Y3MoO6 (R-3) was studied in r²SCAN+U, where its density equals 5.35 g/cm³ and its energy above competing phases equals -6 meV/atom.

Within r2SCAN, Mn3Al5 (P4/mmm) is found to have a density of 4.37 g/cm³, an energy above competing phases of 47 meV/atom, a cohesive energy of 3.69 eV/atom and a states at Fermi level of 0.32 per eV per atom.

Experiment gives LaFe4P12 (Im-3) a density of 5.08 g/cm³ (X-ray density, X-ray diffraction). Within r2SCAN, filled skutterudite LaFe4P12 is found to have a density of 5.13 g/cm³, an energy above competing phases of -2 meV/atom, a cohesive energy of 4.28 eV/atom and a states at Fermi level of 0.41 per eV per atom.

Within r2SCAN, Co7Ge (Pmm2) is found to have a density of 9.15 g/cm³, an energy above competing phases of 54 meV/atom, a cohesive energy of 4.59 eV/atom and a states at Fermi level of 0.66 per eV per atom.

Within r2SCAN, ordered ZnGe0.5Si0.5P2 (I-4) is found to have a density of 3.80 g/cm³, an energy above competing phases of 0 meV/atom and a cohesive energy of 3.48 eV/atom.

Within r2SCAN, SrPd2Pb2 (C2/m) is found to have a density of 9.25 g/cm³, an energy above competing phases of -15 meV/atom, a cohesive energy of 3.68 eV/atom and a states at Fermi level of 0.40 per eV per atom.

In experiments on CuAlTe2 (I-42d), the density is 5.5 g/cm³ (chalcopyrite). Within r2SCAN, chalcopyrite copper aluminum ditelluride is found to have a density of 5.24 g/cm³, an energy above competing phases of -35 meV/atom and a cohesive energy of 3.43 eV/atom.

Mg3Se2S (Cc) was studied in r2SCAN, where its density equals 2.91 g/cm³, its energy above competing phases equals 18 meV/atom and its cohesive energy equals 3.71 eV/atom.